| crystal | space group | case | theory | remark | result |
|---|---|---|---|---|---|
| BaMn2PAs | I4mm | - | PBEsol | - | mean density of states in a window of roughly ±0.2 eV centred on EF 0.629 states/eV per atom; spin polarization near the Fermi level -26.36 %; arithmetic mean of the Voigt and Reuss shear moduli 48.41 GPa; modulus of elasticity (Hill average) 122.7 GPa; second-order elastic constant C11 141.3 GPa; second-order elastic constant C12 69.51 GPa |
| intermetallic YZn2Al | R-3m | - | HSE06 | - | mean density of states in a window of roughly ±0.2 eV centred on EF 0.409 states/eV per atom; average Fermi velocity 7.728 10⁵ m/s |
| Ta2WMo | Fm-3m | - | rMS-RPBEl | - | mean density of states in a window of roughly ±0.2 eV centred on EF 0.678 states/eV per atom; average Fermi velocity 7.086 10⁵ m/s |
| Hf3NbC4 | Pmmm | - | r²SCAN | - | mean density of states in a window of roughly ±0.2 eV centred on EF 0.202 states/eV per atom; arithmetic mean of the Voigt and Reuss shear moduli 207.7 GPa; modulus of elasticity (Hill average) 495.8 GPa; Hill-averaged Poisson ratio 0.194; longitudinal wave velocity of the polycrystalline aggregate 6.862 km/s; aggregate shear-wave velocity VS 4.230 km/s |
| yttrium hafnium nitride YHf2N3 | P-3m1 | -1% uniaxial strain parallel to [0001] | mBEEF | - | mean density of states in a window of roughly ±0.2 eV centred on EF 0.237 states/eV per atom; E_strained − E_unstrained 1.508 meV per atom; tension-positive uniaxial stress -3.844 GPa |
| intermetallic Mg2In | P-62m | - | PBEsol+D3 | doubtful | mean density of states in a window of roughly ±0.2 eV centred on EF 0.338 states/eV per atom |
| intermetallic Ti2Co2Cu | Immm | - | HSE12s | - | mean density of states in a window of roughly ±0.2 eV centred on EF 0.426 states/eV per atom |
| fluorite-type CoSi2 | Fm-3m | +6.75% shear strain between [110] and [001] | r2SCAN+rVV10 | - | mean density of states in a window of roughly ±0.2 eV centred on EF 0.333 states/eV per atom; average Fermi velocity 7.481 10⁵ m/s; E_strained − E_unstrained 18.08 meV per atom; shear stress τ 6.757 GPa |
| Au3Sn4 | C2/m | - | mTASK | - | mean density of states in a window of roughly ±0.2 eV centred on EF 0.319 states/eV per atom |
| tin silicide SnSi3 | Pmma | -3% uniaxial strain parallel to [001] | rMS-RPBEl | - | mean density of states in a window of roughly ±0.2 eV centred on EF 0.098 states/eV per atom; E_strained − E_unstrained 6.049 meV per atom; tension-positive uniaxial stress -2.739 GPa |
| Ag2Pd3Sn2 | R3m | - | HSE06 | - | mean density of states in a window of roughly ±0.2 eV centred on EF 0.258 states/eV per atom |
| nickel gallium arsenide NiGaAs | P4/nmm | - | GAM | - | mean density of states in a window of roughly ±0.2 eV centred on EF 0.411 states/eV per atom |